Calculated properties

HSE06 run on oxygen-vacancy–nitrogen complex near the interface of an amorphous HfO2 film on amorphous InGaZn4O7, z = 1.8 Å into amorphous InGaZn4O7, with z = 0 at interface 1 (remark: one site in one model; the glass itself may hold the carrier; includes a wider rearrangement of the stack; this method missed its lab check) finished: E(+4/+3) − E_V, with E_V of amorphous InGaZn4O7 = 1.61 eV, E(+3/-1) − E_V, with E_V of amorphous InGaZn4O7 = 2.22 eV